fluorinated anatase TiO2(101), with 5.2 terminal F and 5.2 bridging F per nm², etch step *TiF2 + *O + HF(g) + H2O(g) → *TiF2-F + *O-H + H2O(g), where F is shared with Ti (HF splitting its H-F bond over TiF2 and O, with H2O as the proton's relay), 1.16 nm² cell; HSE06-D3(BJ)//r2SCAN+rVV10 (remark: not checked against measurements; a higher saddle may lie on the way; the product is barely a minimum; the saddle covers only a later part of the step; the saddle covers only part of the step); reverse barrier (from the adsorbed products): 0.02 eV
hydroxylated m-HfO$_{2}$(-111) surface bearing 2.3 terminal and 2.3 bridging OH plus 2.3 H$_{2}$O per nm², reaction O-H* + SiH3(NiPr2) → O-SiH3* + HNiPr2 (first ligand exchange), 1.31 nm² cell; r2SCAN+rVV10 (remark: this method missed its lab check on barriers; a higher saddle may lie on the way; the by-product is still bonded); reverse barrier (from the adsorbed products): 0.78 eV
an O vacancy near the interface of SiO2 on Si0.75Ge0.25(001) strained to Si, 2.0 Å into the amorphous SiO2 from interface 1, total charge 0, reaction: Si-Si + NH3 → Si-NH2 + H-Si; HISS (remark: one path at one site in one model; an end point may not be fully relaxed; more than one step, with one saddle converged; the path dips below its end; not checked against measurements); reverse barrier: 1.08 eV
Ta(110) with a terrace F density of 0.8 per nm², etch step *TaF3 + *F → TaF4(g) (the Ta is an adatom, and takes F from the terrace), 1.23 nm² cell; r2SCAN+rVV10 (remark: not checked against measurements; a higher saddle may lie on the way); reverse barrier (from the adsorbed products): 0.73 eV
bare α-quartz SiO2(0001), closed by siloxane bridges, reaction Hf(NEtMe)4 → Hf(NEtMe)3* + NEtMe* (dissociative adsorption), 1.44 nm² cell; HSE06-D3(BJ)//r2SCAN+rVV10 (remark: r2SCAN+rVV10 missed its lab check on barriers; another bond may react more easily; may be largely strain); reverse barrier: 0.04 eV
vacant O site near the interface of the HfO$_{2}$/SiO$_{2}$ stack on the (110) face of Si, 2.0 Å into the amorphous SiO2 from interface 3, the second interface of SiO2 with HfO2, total charge +1, reaction: H in the O vacancy → the vacancy + H on a nearby anion; r²SCAN (remark: one path at one site in one model; the products have a lower arrangement; not checked against measurements); reverse barrier: 0.34 eV; reaction energy (final less initial state): 2.33 eV
otherwise hydrogen-terminated Ge(001) 2x1 surface, reaction SiH2Cl* + H* → SiH2* + HCl(g) (elimination from an adsorbed fragment; the group's Cl leaves with the other site's H) at the two atoms of one dimer (Ge-SiH2Cl and Ge-H), 2.56 nm² cell; rev-vdW-DF2//r2SCAN+rVV10 (remark: not checked against measurements; a lower path may exist; the path's product lies well above the lowest); reverse barrier (from the adsorbed products): 0.23 eV
missing O atom near the interface of amorphous La$_{2}$O$_{3}$ with amorphous HfO$_{2}$, 0.5 Å into the amorphous La2O3 from interface 1, total charge +2, reaction: among the atoms of H in the O vacancy + H on a nearby anion, a step that breaks La-O, La-O, La-O, La-O, La-H, Hf-O, Hf-H and O-H and forms La-H, La-O, La-O, La-O, La-H, La-H, O-H, Hf-O and Hf-H; HISS (remark: one path at one site in one model; a more direct path may be much lower; may include a change elsewhere in the stack; not checked against measurements); reverse barrier: 1.17 eV
H-terminated InN(0001) apart from the reaction site, reaction AlCl3(g) + NH2* → NH(AlCl2)* + HCl(g) (exchange with a surface group; the two bonds swap partners) at a surface In atom, H on three top atoms in four, a neighbouring In bears H, 1.30 nm² cell; HSE06-D3(BJ)//r2SCAN+rVV10 (remark: not checked against measurements; a higher saddle may lie on the way; other bonds change too; the saddle covers only a later part of the step; the saddle covers only part of the step; the saddle may be that of another motion; the surface rearranged as it relaxed); reverse barrier (from an intermediate): 0.71 eV
Si dangling bond back-bonded to three O atoms near the Si(001)/SiO$_{2}$ interface, model 3, 3.6 Å into the amorphous SiO2 from interface 2, total charge 0, reaction: Si-H + NH3 → Si-NH2 + H2; r2SCAN+rVV10 (remark: one path at one site in one model; the products have a lower arrangement; not checked against measurements); reverse barrier: 1.68 eV
As dangling bond backed by one As atom, one Ga atom and one In atom near the Al$_{2}$O$_{3}$ interface with the As-terminated (001) face of In$_{0.5}$Ga$_{0.5}$As, 1.4 Å into the In0.5Ga0.5As from interface 2, the lower As-terminated (001) face of In0.5Ga0.5As against Al2O3, total charge 0, reaction: As-H → H in one of that atom's back bonds; HISS (remark: one path at one site in one model; the bonds that change differ from those named; not checked against measurements); reverse barrier: 1.67 eV
H-terminated Si$_{0.5}$Ge$_{0.5}$(100)-(2×1) with one H per dimer atom, etch step (*Si)Si(OH)3 + H2O(g) → *SiH + Si(OH)4(g) (H2O breaking the last Si-Si back bond; once the site has reacted with 2 H2O), at the Si that starts bonded to O at 1.63, O at 1.64, O at 1.64 and Si at 2.35 Å, whose 2.35 Å bond breaks, 1.22 nm² cell; RPBE//r2SCAN+rVV10 (remark: r2SCAN+rVV10 missed its lab check on barriers; may include the relief of strain in an etched pit; one random arrangement of the alloy); reverse barrier (from an intermediate): 2.44 eV
otherwise clean Si(001)-2×1, with one C atom just under the site, reaction BH2* → BH* + H* (decomposition of an adsorbed fragment; the group's H moves to a surface Si atom that is three or more bonds from its site, and its B atom bonds to a surface Si atom that is two bonds from its site) at the two atoms of one dimer (Si-BH2 and Si-H), 2.36 nm² cell; rev-vdW-DF2//r2SCAN+rVV10 (remark: r2SCAN+rVV10 missed its lab check on barriers; a further reaction gives a lower product; may be too high, as neighbouring dimers tilt alike at a saddle; the surface rearranged as it relaxed); reverse barrier: 1.01 eV
Ge•(Si₂Ge) dangling bond near the relaxed Si$_{0.25}$Ge$_{0.75}$(001)/SiO$_{2}$ boundary, 1.4 Å into the Si0.25Ge0.75 from interface 1, total charge +1, reaction: Ge-H → bare Ge + H in a nearby bond; HSE06 (remark: one path at one site in one model; this method missed its lab check); reverse barrier: 0.55 eV
regular germanium-germanium bond near the interface of GeO$_{2}$ on Ge(001), 1.1 Å into the Ge from interface 1, total charge 0, reaction: Ge-Ge + HCl → Ge-Cl + H-Ge; RPBE (remark: one path at one site in one model; may include a change elsewhere in the stack; an end point may not be fully relaxed; the path dips below its end; not checked against measurements); reverse barrier: 0.51 eV; reaction energy (final less initial state): 1.20 eV
clean Ru(0001), reaction TiCl4 → TiCl3* + Cl* (dissociative adsorption), 1.01 nm² cell; rev-vdW-DF2//r2SCAN+rVV10 (remark: r2SCAN+rVV10 missed its lab check on barriers; a higher saddle may lie on the way; other bonds change too; the saddle covers only a later part of the step; the saddle covers only part of the step); reverse barrier: 0.15 eV
fluorinated monoclinic ZrO$_{2}$(-111) carrying 18.0 F per square nanometre, etch step HBr(g) → Br (on 1 Zr) + H (on 1 O), with the surface's Zr-F and Zr-F formed, and O-Zr and Zr-F parted (HBr splitting its H-Br bond, starting over Zr and O), 1.33 nm² cell; r2SCAN+rVV10 (remark: not checked against measurements; a higher saddle may lie on the way; a lower path may exist; the saddle covers only a later part of the step; the saddle covers only part of the step; the surface is metastable, as it has a lower form); reverse barrier: 0.10 eV
clean MgO(100) surface, ligand transfer O* + MoF6 → O-MoF5* + F*, which hands F to a top Mg atom (originally bonded to 5 O), 1.41 nm² cell; RPBE//r2SCAN+rVV10 (remark: not checked against measurements; a higher saddle may lie on the way; a lower path may exist; includes a rearrangement of the surface; its electronic state is in doubt; the path was followed in a higher electronic state); reverse barrier: 0.22 eV
an O vacancy near the interface of orthorhombic HfO2(100) on amorphous SiO2, 5.0 Å into the amorphous SiO2 from interface 1, total charge 0, reaction: Si-Si + a free H atom → Si• + H-Si, or a bridge of H; HISS (remark: one path at one site in one model; an end point may not be fully relaxed; may include a change elsewhere in the stack; more than one step, with one saddle converged; the path dips below its end; not checked against measurements); reverse barrier: 1.32 eV
GaN(0001) with 75% of the surface Ga atoms terminated by NH$_{2}$ and 25% by NH$_{3}$, etch step *Ga + *NH2 + HCl(g) → *Ga-Cl + NH3(g) (HCl turning NH2 into NH3), 1.05 nm² cell; RPBE//r2SCAN+rVV10 (remark: not checked against measurements; a higher saddle may lie on the way; the polar slab has an unscreened field; the saddle covers only a later part of the step; the saddle covers only part of the step; the saddle may be that of another motion); reverse barrier (from the adsorbed products): 1.15 eV
amorphous Si$_{3}$N$_{4}$ with 4.3 × 10¹⁴ F/cm² and 4.3 × 10¹⁴ NH/cm², etch step (*N)2(*NH)SiF + HCl(g) → (*N)(*NH)SiClF + *NH (HCl breaking the Si-N back bond (to *N)), at the Si that starts bonded to F at 1.59, N at 1.69, N at 1.80 and N at 1.84 Å, whose 1.80 Å bond breaks, 1.16 nm² cell; HSE06-D3(BJ)//r2SCAN+rVV10 (remark: r2SCAN+rVV10 missed its lab check on barriers; a ligand bridges two atoms, which the equation doesn't show; its edge-sharing tetrahedra may be unusually reactive; one patch of a glass that a learned potential made; one site of one small amorphous model; the surface is metastable, as it has a lower form); reverse barrier: 0.61 eV
Si(111) with one Cl bonded to every outermost Si atom, etch step (*Si)2SiCl2 → the surface without it + SiCl2(g) (SiCl2 leaving; once the site has reacted with 1 Cl2), 1.15 nm² cell; HSE06-D3(BJ)//r2SCAN+rVV10 (remark: r2SCAN+rVV10 missed its lab check on barriers; a structure isn't fully relaxed; an adsorbed atom starts beneath the surface; includes the strain of a crowded layer; its electronic state is in doubt; other bonds change too); reverse barrier (from the adsorbed products): 0.63 eV
dangling bond on an In atom bonded to two P and one O, close to the interface of In-terminated InP(001) with Al$_{2}$O$_{3}$, 0.4 Å into the InP from interface 2, the lower cation-terminated (001) face of InP against Al2O3, total charge 0, reaction: In-H + H′2 → In-H′ + HH′; HSE06 (remark: one path at one site in one model; the products have a lower arrangement; not checked against measurements); reverse barrier: 0.48 eV; reaction energy (final less initial state): 0.21 eV
Ge•(Si₂Ge) dangling bond near the relaxed Si$_{0.5}$Ge$_{0.5}$(001)/SiO$_{2}$ boundary, 0.5 Å into the Si0.5Ge0.5 from interface 2, total charge 0, reaction: Ge-H + H2O → Ge-OH + H2; r²SCAN (remark: one path at one site in one model; the products have a lower arrangement; not checked against measurements); reverse barrier: 1.07 eV; reaction energy (final less initial state): 1.12 eV
bare rutile SnO2(110), etch step CCl4(g) → CCl3 (near the surface, with no covalent bond to it) + Cl (on 1 Sn), where the CCl3 is held as a cation (CCl4 breaking its C-Cl bond), 1.29 nm² cell; RPBE//r2SCAN+rVV10 (remark: not checked against measurements; sensitive to the slab's thickness; the product is barely a minimum); reverse barrier: -0.01 eV
otherwise clean In0.25Ga0.75N(10-10), reaction NH3(g) + CH3* → NH2* + CH4(g) (exchange with a surface group; the molecule's H atom bonds to the surface group's C atom, and the rest of the molecule stays on the surface) at a surface Ga atom, a neighbouring N bears H, 1.39 nm² cell; HSE06-D3(BJ)//r2SCAN+rVV10 (remark: not checked against measurements; a higher saddle may lie on the way; one random arrangement of the alloy; the barrier may be largely the molecule's release from another site; the saddle covers only a later part of the step; the saddle covers only part of the step); reverse barrier (from the adsorbed products): 0.66 eV
a Ga dangling bond (backed by three N) near the interface of SiO2 on the polar faces of GaN, 0.7 Å into the GaN from interface 1, the Ga face, (0001), of GaN against SiO2, total charge 0, reaction: among the atoms of Ga-H + H′2, a step that breaks Ga-O, Ga-H and H-H and forms Ga-H and H-H; HISS (remark: one path at one site in one model; a more direct path may be much lower; the products have a lower arrangement; not checked against measurements); reverse barrier: 0.43 eV
fluorinated β-Ga$_{2}$O$_{3}$(010) with 2.9 terminal and 8.7 bridging F per nm², etch step *GaF3 + *O + HF(g) + H2O(g) → *GaF3-F + *O-H + H2O(g) (HF splitting its H-F bond over GaF3 and O, with H2O as the proton's relay), 1.37 nm² cell; RPBE//r2SCAN+rVV10 (remark: not checked against measurements; a barrierless path may exist; a higher saddle may lie on the way; the product is barely a minimum; the saddle covers only a later part of the step; the saddle covers only part of the step; the surface is metastable, as it has a lower form); reverse barrier (from the adsorbed products): 0.05 eV
hydroxylated wurtzite ZnO(0001), with 5.6 bridging OH per nm², etch step *Zn + *OH + HF(g) + HF(g) → *Zn-F + HF(g) + H2O(g) (HF turning OH into H2O, with a second HF as the proton's relay), 1.08 nm² cell; HSE06-D3(BJ)//r2SCAN+rVV10 (remark: not checked against measurements; a higher saddle may lie on the way; the polar slab has an unscreened field; the product is barely a minimum; the saddle covers only a later part of the step; the saddle covers only part of the step); reverse barrier (from the adsorbed products): 0.02 eV
oxygen vacancy near the Si$_{4}$O$_{5}$N$_{2}$/Si(001) interface, 1.3 Å into the Si from interface 2, total charge +1, reaction: Si-H-Si → Si-Si + H on a nearby anion; HISS (remark: one path at one site in one model; the products have a lower arrangement; not checked against measurements); reverse barrier: 0.92 eV; reaction energy (final less initial state): 0.64 eV
pristine GaAs(110), etch step *AsH2 + *AsH → *As + AsH3(g) (AsH3 forming from AsH2 and a neighbouring AsH; once the site has reacted with 3 HCl), 1.35 nm² cell; HSE06-D3(BJ)//r2SCAN+rVV10 (remark: not checked against measurements; the initial surface may have a lower form; the product's form varies between like surfaces); reverse barrier (from the adsorbed products): 0.58 eV
V_O near the nitrided SiO$_{2}$/polar-face 4H-SiC interface, 5.6 Å into the amorphous SiO2 from interface 1, the Si face, (0001), of 4H-SiC against nitrided SiO2, total charge 0, reaction: Si-Si + HF → Si-F + H-Si; r²SCAN (remark: one path at one site in one model; may include a change elsewhere in the stack; more than one step, with one saddle converged; not checked against measurements); reverse barrier: 4.10 eV